First-principles data

| crystal | case | theory | remark | result |
|---|---|---|---|---|
| the aqueous cleavage of the Sn-O bond of Sn(OH)3-OSn(OH)3 (a cluster model of SnO2) by OH⁻ | no further explicit waters, etchant at 1 mol/L, hydrolysis | ωB97M-V/SMD//B3LYP-D4 | this method missed its lab check; includes the metal's uptake of water; the metal may hold too few waters; with so few waters the separated reactants lie too high, so the etchant seems too reactive; forms with a further bridge, which can be much lower, were left out | free energy of the pre-reaction complex with respect to the isolated reactants at 25 °C -122.7 kJ mol⁻¹; activation free energy ΔG‡ for breaking the Sn-O bond at 25 °C (referenced to infinitely separated reactants) -23.8 kJ mol⁻¹; G(product complex) − G(separated reactants) at 25 °C -36.5 kJ mol⁻¹ |
| aqueous cleavage of the Ga-O bond of Ga(OH)2(H2O)-OGa(OH)2(H2O) (a cluster model of Ga2O3) by oxalic acid | plus 3 explicit H2O, etchant conc. 1 M, route beginning with attachment of the incoming group to the metal | ωB97M-V/SMD//B3LYP-D4 | this method missed its lab check; includes the metal's uptake of water; the metal may hold too few waters; forms with a further bridge, which can be much lower, were left out | free energy of the pre-reaction complex with respect to the isolated reactants at 25 °C -6.2 kJ mol⁻¹; activation free energy from the separated reactants to the first transition state (Ga–O bond formation) at 25 °C 8.9 kJ mol⁻¹; G(first intermediate) − G(separated reactants) at 25 °C (intermediate with the bond intact and a new non-water group on the metal) -25.1 kJ mol⁻¹; Gibbs free energy of the second intermediate (bond intact, new non-water ligand on the metal) relative to the separated reactants at 25 °C -82.2 kJ mol⁻¹; ΔG‡ for Ga-O cleavage with H transfer via TS3 measured from the separated reactants at 25 °C -21.6 kJ mol⁻¹; G(product complex) − G(separated reactants) at 25 °C -53.3 kJ mol⁻¹ |
| oxidation of the silicon model compound Si(SiH3)3–H at the Si–H bond with ClO⁻ in water | 3 additional explicit water molecules, 1 M etchant, stepwise oxidation | LC-ωPBE-D3(BJ)/SMD//B3LYP-D4 | this method missed its lab check | free energy of the pre-reaction complex with respect to the isolated reactants at 25 °C 39.5 kJ mol⁻¹; activation free energy from the separated reactants to the first transition state (Si–O bond formation) at 25 °C 64.1 kJ mol⁻¹; free energy of the adduct intermediate relative to the isolated reactants at 25 °C 64.7 kJ mol⁻¹; Gibbs energy of the second transition state relative to the separated reactants (H-O forms, Si-H breaks and O-Cl breaks, 25 °C) 124.6 kJ/mol; G(product complex) − G(separated reactants) at 25 °C -354.0 kJ mol⁻¹ |
| Si-Si bond cleavage in Si(SiH3)(OH)2-SiH3 (a cluster model of silicon) by H3PO4 in aqueous solution | direct mechanism with no adduct intermediate, 3 additional explicit waters, etchant concentration 1 mol/L | LC-ωPBE-D3(BJ)/SMD//B3LYP-D4 | this method missed its lab check | free energy of the pre-reaction complex with respect to the isolated reactants at 25 °C 16.7 kJ mol⁻¹; relative free energy of the TS (Si-O formation, Si-Si cleavage and 3 H transfers, separated reactants = 0, 25 °C) 106.9 kJ mol⁻¹; G(product complex) − G(separated reactants) at 25 °C -87.3 kJ mol⁻¹ |
| Si-H cleavage by HF2⁻(aq) in SiH(SiH3)2-H (cluster model for Si) | 2 extra explicit H2O, [etchant] = 1 M, associative pathway | DLPNO-CCSD(T)/CBS//B3LYP-D4 plus ωB97M-V/SMD solvation | this method missed its lab check | free energy of the pre-reaction complex with respect to the isolated reactants at 25 °C 31.7 kJ mol⁻¹; activation free energy from the separated reactants to the first transition state (Si–F bond formation) at 25 °C 81.3 kJ mol⁻¹; free energy of the adduct intermediate relative to the isolated reactants at 25 °C 72.3 kJ mol⁻¹; Gibbs free energy ΔG at 25 °C of the second transition state, in which the Si–H bond breaks and hydrogen is transferred, referenced to infinitely separated reactants 88.4 kJ mol⁻¹; G(product complex) − G(separated reactants) at 25 °C -43.3 kJ mol⁻¹ |
| the aqueous cleavage of the B-O bond of B(OH)2-OSi(OH)3 (a cluster model of borosilicate glass) by OH⁻ with N(CH3)4⁺ | 3 further explicit waters, etchant at 1 mol/L, its parts already together, associative path | LC-ωPBE-D3(BJ)/SMD//B3LYP-D4 | this method missed its lab check | free energy of the pre-reaction complex with respect to the isolated reactants at 25 °C -26.2 kJ mol⁻¹; G_rel of the B–O bond-forming, H-transfer transition state TS1 (25 °C, zero at separated reactants) 7.2 kJ mol⁻¹; free energy of the adduct intermediate relative to the isolated reactants at 25 °C -31.1 kJ mol⁻¹; relative free energy of TS2 at 25 °C (B-O cleavage, separated reactants taken as zero) 7.0 kJ mol⁻¹; G(product complex) − G(separated reactants) at 25 °C -29.0 kJ mol⁻¹ |
| the aqueous cleavage of the Si-Cl bond of SiH3-Cl by water (helped by HF) | 3 further explicit waters, etchant at 1 mol/L, associative path | ωB97M-V/C-PCM//B3LYP-D4 | this method missed its lab check | free energy of the pre-reaction complex with respect to the isolated reactants at 25 °C 28.9 kJ mol⁻¹; free energy of the adduct intermediate relative to the isolated reactants at 25 °C 25.2 kJ mol⁻¹; Gibbs free energy ΔG at 25 °C of the second transition state, involving cleavage of the Si–Cl bond and 4 hydrogen transfers, referenced to infinitely separated reactants 36.0 kJ mol⁻¹; G(product complex) − G(separated reactants) at 25 °C 10.1 kJ mol⁻¹ |
| aqueous Si-O scission with HF as the etching species (Si(OSiH3)(OH)2-OSiH3 cluster for SiO2) | 4 extra explicit H2O, [etchant] = 1 M, associative pathway | PBE0-D3(BJ)/SMD//B3LYP-D4 | this method missed its lab check | free energy of the pre-reaction complex with respect to the isolated reactants at 25 °C 14.5 kJ mol⁻¹; activation free energy from the separated reactants to the first transition state (Si–F bond formation) at 25 °C 61.1 kJ mol⁻¹; ΔG for forming the first intermediate, an adduct, from the separate reactants at 25 °C 42.4 kJ mol⁻¹; Gibbs energy ΔG of the 2nd intermediate (addition complex) relative to the infinitely separated reactants at 25 °C 49.8 kJ mol⁻¹; ΔG(separated reactants → adduct IM3) at 25 °C 47.7 kJ mol⁻¹; G(product complex) − G(separated reactants) at 25 °C 14.4 kJ mol⁻¹ |
| Ge(SiH3)2(OH)-H + OH⁻ (aqueous Ge-H cleavage, SiGe cluster model) | 3 extra explicit H2O, [etchant] = 1 M, associative pathway | ωB97M-V/C-PCM//B3LYP-D4 | this method missed its lab check | free energy of the pre-reaction complex with respect to the isolated reactants at 25 °C 8.3 kJ mol⁻¹; G_rel of the Ge–O bond-forming, H-transfer transition state TS1 (25 °C, zero at separated reactants) 28.8 kJ mol⁻¹; ΔG for forming the first intermediate, an adduct, from the separate reactants at 25 °C 23.9 kJ mol⁻¹; Gibbs free energy of the second intermediate (bond cleaved, new group on the central atom) relative to the separated reactants at 25 °C 80.1 kJ mol⁻¹; free energy of the third activated complex (H transfer) relative to the sum of the individual reactant free energies at 25 °C 82.9 kJ mol⁻¹; G(product complex) − G(separated reactants) at 25 °C 2.9 kJ mol⁻¹ |
| aqueous cleavage of the Hf-O bond of Hf(OH)3-OAl(OH)2(H2O) (a cluster model of doped or mixed HfO2) by H3PO4 | plus 3 explicit H2O, etchant conc. 1 M, route beginning with attachment of the incoming group to the metal | PBE0-D3(BJ)/SMD//B3LYP-D4 | this method missed its lab check; includes the metal's uptake of water; the metal may hold too few waters; forms with a further bridge, which can be much lower, were left out | free energy of the pre-reaction complex with respect to the isolated reactants at 25 °C -39.0 kJ mol⁻¹; G(first intermediate) − G(separated reactants) at 25 °C (intermediate with the bond intact and a new non-water group on the metal) -65.7 kJ mol⁻¹; ΔG‡(TS2, H transfer) measured from the separated reactants at 25 °C -43.3 kJ mol⁻¹; Gibbs free energy of the second intermediate (bond intact, new non-water ligand on the metal) relative to the separated reactants at 25 °C -111.9 kJ mol⁻¹; free energy at 25 °C of the third activated complex (cleavage of the Hf-O bond) with the separated reactants taken as zero -59.8 kJ mol⁻¹; G(product complex) − G(separated reactants) at 25 °C -68.5 kJ mol⁻¹ |
| the aqueous cleavage of the Si-C bond of SiF3-CH3 (a cluster model of a low-k organosilicate) by F⁻ | 2 further explicit waters, etchant at 1 mol/L, associative path | DLPNO-CCSD(T)/CBS//B3LYP-D4 plus ωB97M-V/SMD solvation | this method missed its lab check | free energy of the pre-reaction complex with respect to the isolated reactants at 25 °C 36.4 kJ mol⁻¹; free energy of the adduct intermediate relative to the isolated reactants at 25 °C -21.2 kJ mol⁻¹; Gibbs energy of the second transition state relative to the separated reactants (Si-O forms, Si-C breaks and H transfer, 25 °C) 117.5 kJ/mol; G(product complex) − G(separated reactants) at 25 °C -126.2 kJ mol⁻¹ |
| aqueous-phase hydrolysis of the Y-O linkage by water in the YCl2(H2O)-OY(OH)2(H2O) cluster representing Y2O3 | hydrolysis pathway, in pure water, 3 extra water molecules treated explicitly | ωB97M-V/C-PCM//B3LYP-D4 | this method missed its lab check; includes the metal's uptake of water; the metal may hold too few waters; forms with a further bridge, which can be much lower, were left out | free energy of the pre-reaction complex with respect to the isolated reactants at 25 °C -137.8 kJ mol⁻¹; activation free energy ΔG‡ for breaking the Y-O bond at 25 °C (referenced to infinitely separated reactants) -101.1 kJ mol⁻¹; G(product complex) − G(separated reactants) at 25 °C -113.7 kJ mol⁻¹ |
| OH⁻ attack on cluster-modeled low-k organosilicate (Si(CH3)2(OH)-OSiH3) in water with Si-O bond rupture | 3 extra explicit H2O, [etchant] = 1 M, associative pathway | LC-ωPBE-D3(BJ)/SMD//B3LYP-D4 | this method missed its lab check | free energy of the pre-reaction complex with respect to the isolated reactants at 25 °C 0.1 kJ mol⁻¹; activation free energy from the separated reactants to the first transition state (Si–O bond formation) at 25 °C 67.0 kJ mol⁻¹; free energy of the adduct intermediate relative to the isolated reactants at 25 °C 56.3 kJ mol⁻¹; relative free energy of TS2 at 25 °C (Si-O cleavage, separated reactants taken as zero) 64.0 kJ mol⁻¹; G(product complex) − G(separated reactants) at 25 °C 2.6 kJ mol⁻¹ |
| aqueous cleavage of the Hf-O bond of Hf(OH)3-OZr(OH)3 (a cluster model of doped or mixed HfO2) by acid hydrolysis with H3O⁺ | with 3 extra water molecules treated explicitly, 1 mol L⁻¹ etchant, via hydrolysis | ωB97M-V/SMD//B3LYP-D4 | this method missed its lab check; includes the metal's uptake of water; the metal may hold too few waters; forms with a further bridge, which can be much lower, were left out | free energy of the pre-reaction complex with respect to the isolated reactants at 25 °C -97.3 kJ mol⁻¹; activation free energy ΔG‡ for breaking the Hf-O bond at 25 °C (referenced to infinitely separated reactants) -37.3 kJ mol⁻¹; G(product complex) − G(separated reactants) at 25 °C -82.1 kJ mol⁻¹ |
| aqueous cleavage of the Si-O bond of SiF3-OSO2OH (a cluster model of SiO2 in sulfuric acid) by water (helped by H3PO4) | 3 extra explicit H2O, [etchant] = 1 M, associative pathway | ωB97M-V/C-PCM//B3LYP-D4 | this method missed its lab check | free energy of the pre-reaction complex with respect to the isolated reactants at 25 °C -32.6 kJ mol⁻¹; activation free energy from the separated reactants to the first transition state (Si–O bond formation) at 25 °C -14.5 kJ mol⁻¹; ΔG for forming the first intermediate, an adduct, from the separate reactants at 25 °C -36.9 kJ mol⁻¹; Gibbs free energy of TS2 (Si–O bond formation) relative to the separated reactants at 25 °C -12.3 kJ mol⁻¹; Gibbs energy ΔG of the 2nd intermediate (addition complex) relative to the infinitely separated reactants at 25 °C -50.5 kJ mol⁻¹; ΔG(separated reactants → adduct IM3) at 25 °C -34.3 kJ mol⁻¹ |
| the aqueous cleavage of the Al-O bond of [Al(OH)3-OSi(OH)3]⁻ (a cluster model of a silicate of Al) by HCl | 3 further explicit waters, etchant at 1 mol/L, its parts already together, a path on which the metal first binds the new group | ωB97M-V/SMD//B3LYP-D4 | this method missed its lab check; includes the metal's uptake of water; the metal may hold too few waters; forms with a further bridge, which can be much lower, were left out | free energy of the pre-reaction complex with respect to the isolated reactants at 25 °C -35.4 kJ mol⁻¹; G_rel of the Al–Cl bond-forming, H-transfer transition state TS1 (25 °C, zero at separated reactants) 16.7 kJ mol⁻¹; intermediate free energy referenced to the free reactants (bond not yet broken, entering group other than water bonded to the metal, 25 °C) 3.8 kJ mol⁻¹; relative free energy of TS2 at 25 °C (Al-O cleavage, separated reactants taken as zero) 14.2 kJ mol⁻¹; G(product complex) − G(separated reactants) at 25 °C -1.2 kJ mol⁻¹ |
| Si-O bond-breaking step in wet etching of low-k SiCOH (modeled by the Si(CH3)(OH)2-OSiH3 cluster) by NH3 in water | 3 extra explicit H2O, [etchant] = 1 M, associative pathway | ωB97M-V/C-PCM//B3LYP-D4 | this method missed its lab check | free energy of the pre-reaction complex with respect to the isolated reactants at 25 °C 31.3 kJ mol⁻¹; activation free energy from the separated reactants to the first transition state (Si–N bond formation) at 25 °C 56.9 kJ mol⁻¹; free energy of the adduct intermediate relative to the isolated reactants at 25 °C 63.2 kJ mol⁻¹; relative free energy of TS2 at 25 °C (Si-O cleavage, separated reactants taken as zero) 116.9 kJ mol⁻¹; G(product complex) − G(separated reactants) at 25 °C 86.1 kJ mol⁻¹ |
| aqueous cleavage of the In-O bond of In(OH)2(H2O)-OZn(OH)(H2O)2 (a cluster model of an oxide of In, Ga, Zn or Sn, such as IGZO or ITO) by F⁻ | plus 3 explicit H2O, etchant conc. 1 M, route beginning with attachment of the incoming group to the metal | ωB97M-V/C-PCM//B3LYP-D4 | this method missed its lab check; includes the metal's uptake of water; the metal may hold too few waters; forms with a further bridge, which can be much lower, were left out | free energy of the pre-reaction complex with respect to the isolated reactants at 25 °C -21.9 kJ mol⁻¹; activation free energy from the separated reactants to the first transition state (In–F bond formation) at 25 °C 3.6 kJ mol⁻¹; intermediate free energy referenced to the free reactants (bond not yet broken, entering group other than water bonded to the metal, 25 °C) -30.0 kJ mol⁻¹; relative free energy of TS2 at 25 °C (In-O cleavage, separated reactants taken as zero) 7.5 kJ mol⁻¹; G(product complex) − G(separated reactants) at 25 °C -12.1 kJ mol⁻¹ |
| the aqueous cleavage of the Si-F bond of Si(SiH3)3-F (a cluster model of silicon after a halogen's etch) by water (helped by HF) | 3 further explicit waters, etchant at 1 mol/L, associative path | PBE0-D3(BJ)/SMD//B3LYP-D4 | this method missed its lab check | free energy of the pre-reaction complex with respect to the isolated reactants at 25 °C 30.5 kJ mol⁻¹; free energy of the adduct intermediate relative to the isolated reactants at 25 °C 54.9 kJ mol⁻¹; relative Gibbs energy of TS2 (Si-F cleavage and H transfer, 25 °C, separated reactants = 0) 72.1 kJ mol⁻¹; G(product complex) − G(separated reactants) at 25 °C 35.6 kJ mol⁻¹ |
| aqueous cleavage of the P-O bond of [PH(O)2-OCH2CH3]⁻ by OH⁻ | 3 extra explicit H2O, [etchant] = 1 M, associative pathway | r2SCAN-D4/SMD//B3LYP-D4 | this method missed its lab check; continuum solvation is poor at so high a charge | free energy of the pre-reaction complex with respect to the isolated reactants at 25 °C 23.3 kJ mol⁻¹; free energy of the adduct intermediate relative to the isolated reactants at 25 °C 113.6 kJ mol⁻¹; G(product complex) − G(separated reactants) at 25 °C -24.6 kJ mol⁻¹ |
| the aqueous cleavage of the Si-Ge bond of SiHF2-GeH3 (a cluster model of SiGe) by F⁻ | 3 further explicit waters, etchant at 1 mol/L, associative path | ωB97M-V/C-PCM//B3LYP-D4 | this method missed its lab check | free energy of the pre-reaction complex with respect to the isolated reactants at 25 °C 28.9 kJ mol⁻¹; ΔG for forming the first intermediate, an adduct, from the separate reactants at 25 °C -20.5 kJ mol⁻¹; Gibbs energy ΔG of the 2nd intermediate (addition complex) relative to the infinitely separated reactants at 25 °C 6.2 kJ mol⁻¹; free energy at 25 °C of the third activated complex (cleavage of the Si-Ge bond) with the separated reactants taken as zero 22.4 kJ mol⁻¹; free energy of the third intermediate, with the bond cleaved and a new group attached to the centre, with respect to the isolated reactants at 25 °C -1.0 kJ mol⁻¹; G(product complex) − G(separated reactants) at 25 °C -120.8 kJ mol⁻¹ |
| the aqueous cleavage of the Si-O bond of Si(OH)3-OH by H2F3⁻ | 3 further explicit waters, etchant at 1 mol/L, associative path | r2SCAN-D4/SMD//B3LYP-D4 | this method missed its lab check | free energy of the pre-reaction complex with respect to the isolated reactants at 25 °C -1.4 kJ mol⁻¹; G_rel of the Si–F bond-forming, H-transfer transition state TS1 (25 °C, zero at separated reactants) 45.2 kJ mol⁻¹; free energy of the adduct intermediate relative to the isolated reactants at 25 °C 11.0 kJ mol⁻¹; relative free energy of TS2 at 25 °C (Si-O cleavage, separated reactants taken as zero) 19.3 kJ mol⁻¹; G(product complex) − G(separated reactants) at 25 °C -19.0 kJ mol⁻¹ |
| the aqueous oxidation of the Si-Si bond of SiH2(OH)-SiH2BH3⁻ (a cluster model of boron-doped silicon) by H2O2 | 3 further explicit waters, etchant at 1 mol/L, multistep oxidation | r2SCAN-D4/SMD//B3LYP-D4 | this method missed its lab check | free energy of the pre-reaction complex with respect to the isolated reactants at 25 °C 13.6 kJ mol⁻¹; relative Gibbs free energy of TS1 (Si-O bond forming and 3 H transfers, 25 °C, separated reactants set to zero) 88.8 kJ mol⁻¹; free energy of the adduct intermediate relative to the isolated reactants at 25 °C 81.5 kJ mol⁻¹; relative Gibbs energy of TS2 at 25 °C (forming Si–O, breaking Si–Si and O–O, 3 H transfers, separated reactants = 0) 74.8 kJ mol⁻¹; G(product complex) − G(separated reactants) at 25 °C -510.6 kJ mol⁻¹ |
| H2O2-mediated oxidation of the silicon model compound SiH(SiH3)2–H at the Si–H bond in aqueous solution | 3 additional explicit water molecules, 1 M etchant, stepwise oxidation | ωB97M-V/SMD//B3LYP-D4 | this method missed its lab check | free energy of the pre-reaction complex with respect to the isolated reactants at 25 °C 30.3 kJ mol⁻¹; free energy of the adduct intermediate relative to the isolated reactants at 25 °C 111.5 kJ mol⁻¹; Gibbs energy at 25 °C of the 2nd TS (forming bond H–O, breaking bonds Si–H and O–O) minus that of the separated reactants 145.8 kJ mol⁻¹; G(product complex) − G(separated reactants) at 25 °C -383.7 kJ mol⁻¹ |
| Ge–Sn oxidation by HO2⁻(aq) in GeSn modeled as the Ge(OH)3-SnH3 cluster | 3 additional explicit water molecules, 1 M etchant, stepwise oxidation | ωB97M-V/SMD//B3LYP-D4 | this method missed its lab check | free energy of the pre-reaction complex with respect to the isolated reactants at 25 °C 8.2 kJ mol⁻¹; activation free energy from the separated reactants to the first transition state (Ge–O bond formation) at 25 °C 17.6 kJ mol⁻¹; free energy of the adduct intermediate relative to the isolated reactants at 25 °C 6.1 kJ mol⁻¹; Gibbs energy of the second transition state relative to the separated reactants (Sn-O forms, Ge-Sn breaks, O-O breaks and 2 H transfers, 25 °C) 58.8 kJ/mol; G(product complex) − G(separated reactants) at 25 °C -349.3 kJ mol⁻¹ |
| aqueous cleavage of the Si-Si bond of Si(OH)-Si at a corner of a ten-atom cage cut from silicon and capped with H, as on a (111) face (a cluster model of silicon) by HF | 3 extra explicit H2O, [etchant] = 1 M, associative pathway | ωB97M-V/SMD//B3LYP-D4 | this method missed its lab check | free energy of the pre-reaction complex with respect to the isolated reactants at 25 °C 20.0 kJ mol⁻¹; ΔG for forming the first intermediate, an adduct, from the separate reactants at 25 °C 60.5 kJ mol⁻¹; Gibbs free energy of the second intermediate (bond cleaved, new group on the central atom) relative to the separated reactants at 25 °C 82.2 kJ mol⁻¹; G(TS3, 2 H transfers) − ΣG(isolated reactants) at 25 °C 82.6 kJ mol⁻¹; G(product complex) − G(separated reactants) at 25 °C -68.6 kJ mol⁻¹ |
| the aqueous oxidation of the Si-Si bond of SiH2(OH)-SiH2SiH3 (a cluster model of silicon) by HO2⁻ | 3 further explicit waters, etchant at 1 mol/L, multistep oxidation | DLPNO-CCSD(T)/CBS//B3LYP-D4 plus ωB97M-V/SMD solvation | this method missed its lab check | free energy of the pre-reaction complex with respect to the isolated reactants at 25 °C -7.6 kJ mol⁻¹; activation free energy from the separated reactants to the first transition state (Si–O bond formation) at 25 °C 20.5 kJ mol⁻¹; free energy of the adduct intermediate relative to the isolated reactants at 25 °C -0.4 kJ mol⁻¹; relative Gibbs energy of TS2 at 25 °C (forming Si-O, breaking Si-Si and O-O, transferring H, separated reactants = 0) 7.9 kJ mol⁻¹; G(product complex) − G(separated reactants) at 25 °C -544.3 kJ mol⁻¹ |
| aqueous cleavage of the Si-B bond of Si(OH)3-BH3⁻ (a cluster model of boron-doped silicon) by water | 3 additional explicit water molecules, pure water, direct pathway without an adduct | r2SCAN-D4/SMD//B3LYP-D4 | this method missed its lab check | free energy of the pre-reaction complex with respect to the isolated reactants at 25 °C 6.7 kJ mol⁻¹; Gibbs energy of the first transition state relative to the separated reactants (2 H transfers, 25 °C) 111.1 kJ/mol; G(INT1) − G(separated reactants) at 25 °C with the bond intact 45.7 kJ mol⁻¹; relative Gibbs energy of TS2 (2 H transfers, 25 °C, separated reactants = 0) 42.1 kJ mol⁻¹; Gibbs energy of the second intermediate relative to the separated reactants (with the bond whole, 25 °C) 15.3 kJ/mol; Gibbs energy of the third transition state relative to the separated reactants (Si-O forms, Si-B breaks and 3 H transfers, 25 °C) 51.0 kJ/mol |
| Si-Cl cleavage in Si(SiH3)3-Cl by F⁻ (halogen-etched Si cluster model, aqueous) | 6 extra explicit H2O, [etchant] = 1 M, associative pathway | ωB97M-V/SMD//B3LYP-D4 | this method missed its lab check | free energy of the pre-reaction complex with respect to the isolated reactants at 25 °C 9.7 kJ mol⁻¹; free energy of the adduct intermediate relative to the isolated reactants at 25 °C -27.6 kJ mol⁻¹; G(product complex) − G(separated reactants) at 25 °C -39.1 kJ mol⁻¹ |
| the aqueous cleavage of the Si-Si bond of Si(SiH3)(OH)2-SiH3 (a cluster model of silicon) by HF2⁻ | 3 further explicit waters, etchant at 1 mol/L, associative path | ωB97M-V/C-PCM//B3LYP-D4 | this method missed its lab check | free energy of the pre-reaction complex with respect to the isolated reactants at 25 °C 9.6 kJ mol⁻¹; relative Gibbs free energy of TS1 (Si-F bond forming and 2 H transfers, 25 °C, separated reactants set to zero) 44.7 kJ mol⁻¹; ΔG for forming the first intermediate, an adduct, from the separate reactants at 25 °C 32.1 kJ mol⁻¹; Gibbs free energy of TS2 (Si–Si bond cleavage) relative to the separated reactants at 25 °C 44.7 kJ mol⁻¹; Gibbs free energy of the second intermediate (bond cleaved, new group on the central atom) relative to the separated reactants at 25 °C 33.9 kJ mol⁻¹; G(product complex) − G(separated reactants) at 25 °C -112.6 kJ mol⁻¹ |
| breaking of the Ge-Si bond in a cluster model of SiGe, Ge(SiH3)(OH)2-SiH3, on reaction with HF2⁻ in the aqueous phase | direct mechanism with no adduct intermediate, 4 additional explicit waters, etchant concentration 1 mol/L | ωB97M-V/C-PCM//B3LYP-D4 | this method missed its lab check | free energy of the pre-reaction complex with respect to the isolated reactants at 25 °C 9.6 kJ mol⁻¹; Gibbs free energy change from the isolated reactants to the first transition state, where the germanium–fluorine bond forms and the germanium–silicon bond breaks, at 25 °C 124.0 kJ mol⁻¹; intermediate free energy referenced to the free reactants (bond broken, entering group bonded to the centre, 25 °C) 118.2 kJ mol⁻¹; relative Gibbs energy of TS2 (2 H transfers, 25 °C, separated reactants = 0) 133.1 kJ mol⁻¹; G(product complex) − G(separated reactants) at 25 °C -30.1 kJ mol⁻¹ |
| aqueous Si-O scission with H3PO4 as the etching species (Si(OSiH3)(OH)F-OSiH3 cluster for SiO2) | 3 extra explicit H2O, [etchant] = 1 M, associative pathway | PBE0-D3(BJ)/SMD//B3LYP-D4 | this method missed its lab check | free energy of the pre-reaction complex with respect to the isolated reactants at 25 °C 7.2 kJ mol⁻¹; ΔG for forming the first intermediate, an adduct, from the separate reactants at 25 °C 35.7 kJ mol⁻¹; ΔG‡(TS2, H transfer) measured from the separated reactants at 25 °C 50.7 kJ mol⁻¹; Gibbs energy ΔG of the 2nd intermediate (addition complex) relative to the infinitely separated reactants at 25 °C 53.6 kJ mol⁻¹; free energy at 25 °C of the third activated complex (cleavage of the Si-O bond) with the separated reactants taken as zero 54.5 kJ mol⁻¹; G(product complex) − G(separated reactants) at 25 °C 24.6 kJ mol⁻¹ |